Simulation summary

GeSe$_2$, 2D slab, +1.6% in-plane biaxial strain by revTPSS => electron affinity (EA) 5.75 eV
BaSb2Te4, sheet by vdW-DF => electron affinity (EA) 4.70 eV
WMoS4, sheet, +3.2% uniaxial strain along a shortest lattice vector, other dimensions held by DFT-PBEsol => electron affinity (EA) 4.29 eV
MoSSe, 2D slab by DFT (LDA) (remark: doubtful) => electron affinity (EA) 4.51 eV
PbCl2, sheet, on the lattice of PbBr2 by HSE06@PBE => electron affinity (EA) 3.98 eV
ordered Sn$_{0.5}$Ge$_{0.5}$S$_{0.5}$Se$_{0.5}$, 2D slab, +4% in-plane biaxial strain by LAK (remark: doubtful) => electron affinity (EA) 3.41 eV
In3GaSe3S, sheet, -1.5% biaxial strain in its plane by DFT (LDA) (remark: doubtful) => electron affinity (EA) 4.68 eV
BiGeScSe$_4$, 2D slab by DFT (LDA) (remark: doubtful) => electron affinity (EA) 5.54 eV
ScBiSb2Se6, sheet by DFT-r2SCAN (remark: doubtful) => electron affinity (EA) 4.97 eV
MoSe2, sheet by revPBE => electron affinity (EA) 3.86 eV
MgS$_2$Sn, 2D slab, uniaxially strained by +2% along a shortest lattice vector by DFT-PBE (remark: doubtful) => electron affinity (EA) 4.68 eV
ordered W$_{0.5}$Mo$_{0.5}$O$_3$, 2D slab by DFT-PBE (remark: doubtful) => electron affinity (EA) 8.24 eV